Calculated properties

crystal, symmetry, system, method, wire-grid extinction ratio (ER) at λ = 193 nm [dB], WGP transmission T (λ = 193 nm) [%]
BaPbLuTaO6, R3, "gap: HSE06, wavelength: 193, period: 100, width: 30, height: 150", "Meep, on r2SCAN with the gap of HSE06", 43.5, 17
CaAl2C2, P-3m1, "gap: own, wavelength: 193, period: 100, width: 30, height: 150", "Meep, on r2SCAN", 31.3, 25
tetragonal VTaO₄, No. 109, -, "Meep, on r2SCAN+U with the gap of HSE06", 34.1, 22
zinc-blende manganese monotelluride, -, -, "Meep, on r2SCAN with the gap of HSE06", 36.2, 25
InN, Pa-3, -, "Meep, on r2SCAN", 32.7, 28
tetragonal VTaTiO₆, No. 102, -, "Meep, on r2SCAN+U with the gap of HSE06", 38.2, 26
tetragonal ZrBa₂ON₂, No. 129, "gap: HSE06, wavelength: 193, period: 100, width: 30, height: 150", "Meep, on r2SCAN with the gap of HSE06", 36.6, 26
tetragonal CdMg₂N₂, No. 139, -, "Meep, on r2SCAN with the gap of HSE06", 20.8, 27
tetragonal Mn₄Zn₃CdS₈, No. 81, -, "Meep, on r2SCAN with the gap of HSE06", 48.8, 27
PbLa3Pd3AuO10, Pm, -, "Meep, on r2SCAN with the gap of HSE06", 38.1, 26
trigonal ZnAs₂Cl₂, No. 164, -, "Meep, on r2SCAN with the gap of HSE06", 24.3, 28
orthorhombic Ge₂Sb₂S₇, No. 43, -, "Meep, on r2SCAN with the gap of HSE06", 38.8, 26